DFT results

Within DFT-HSE06, monoclinic LaBiO2Se in P2_1/m (ε_[001] = +3%, uniaxial) is found to have a calculated lowest direct band-gap energy E_dir of 3.302 eV.
monoclinic CaTaNbO6 in Cm was studied in evGW0@r2SCAN, where its calculated lowest direct band-gap energy E_dir equals 6.325 eV.
Within GW (G0W0@r2SCAN), rhombohedral NaIrS2 in R3m is found to have a calculated lowest direct band-gap energy E_dir of 1.872 eV.
Within HISS+SOC, tetragonal BaLaS2F in P4/nmm is found to have a calculated lowest direct band-gap energy E_dir of 1.533 eV.
Within DFT (LDA), fluorite-type tin dioxide (remark: doubtful: the gap is so narrow that the bands may be crossed or inverted) is found to have a calculated lowest direct band-gap energy E_dir of 1.523 eV. In experiments on SnO2 (rutile, P42/mnm), the band gap is 3.7 eV (0 K).
rhombohedral BaBiO3 in R-3 (-0.8% uniaxial strain along [0001]) was studied in DFT-r2SCAN, where its calculated lowest direct band-gap energy E_dir equals 1.332 eV.
Within RS-DDH, trigonal Cd4HgZnTe6 in P3m1 is found to have a calculated lowest direct band-gap energy E_dir of 1.013 eV.
rhombohedral ZnPbF6 in R-3 was studied in QSGW, where its calculated lowest direct band-gap energy E_dir equals 5.641 eV.
Within GW (G0W0@r2SCAN), tetragonal Cu2AlBSe4 in I-4 (ε_[001] = -3%, uniaxial) is found to have a calculated lowest direct band-gap energy E_dir of 2.160 eV.
Within DFT-HSE06, Ba2AlTaO6 in Fm-3m (+1.5% uniaxial strain along [001], other dimensions held) is found to have a calculated lowest direct band-gap energy E_dir of 4.712 eV.
tetragonal Mg2LaNbO6 in I4/m was studied in MN12-SX, where its calculated lowest direct band-gap energy E_dir equals 3.045 eV.
Within Hartree-Fock, InBr2I in P-1 (at 2 GPa) is found to have a calculated lowest direct band-gap energy E_dir of 9.532 eV.